First-principles data

When the (110) surface of Cu2MnSiS4 (Pmn21) (ending in MnS over CuS) is calculated with r2SCAN, the specific surface energy is 0.37 J m-2. We ran r2SCAN on VGa2O4 (011) (Imma, no. 74) (terminated by a half layer of Ga over Ga and O) and found that its specific surface energy is 0.82 J m-2. When C6H4CuN5 (122) (P-1, no. 2) (terminated by CuN over N) is calculated with r2SCAN+rVV10, the specific surface energy is 0.18 J m-2. We ran r2SCAN on monoclinic PdSe2 (100) (terminated by Se over Pd) and found that its specific surface energy is 0.58 J m-2. We ran r2SCAN on NiCa2N2 (101) (I4/mmm, no. 139) (terminated by Ca over N) and found that its specific surface energy is 1.34 J m-2. We ran r2SCAN on Mo3CuS4 (001) (P-1, no. 2) (terminated by Cu over S) and found that its specific surface energy is 0.59 J m-2. When CrSiTe3 (0001) (R-3, no. 148) (terminated by 3 Te over Si) is calculated with r2SCAN+rVV10, the specific surface energy is 0.15 J m-2. We ran r2SCAN+rVV10 on C9H7NaO7 (101) (P-1, no. 2) (terminated by O over H) and found that its specific surface energy is 0.24 J m-2. When L10 ZnPt (101) (P4/mmm, no. 123) (terminated by ZnPt over ZnPt) is calculated with r2SCAN, the specific surface energy is 1.47 J m-2. We ran r2SCAN on ordered Ta0.2Nb0.8C (011) (Immm, no. 71) (terminated by a half layer of C over Nb, C, Nb, C and Ta) and found that its specific surface energy is 2.15 J m-2. We ran r2SCAN on PtMgLaGe2 (001) (I-4m2, no. 119) (terminated by a half layer of La over Ge) and found that its specific surface energy is 1.35 J m-2. We ran r2SCAN+rVV10 on CdTl2GeTe4 (110) (I-42m, no. 121) (terminated by a half layer of Tl over Te) and found that its specific surface energy is 0.31 J m-2.